Computed values

When Na8S3O (space group Pm-3m) is calculated with r2SCAN+rVV10, the energy of mixing from Na2O and Na2S in the Fm-3m structure is 51.49 meV/atom.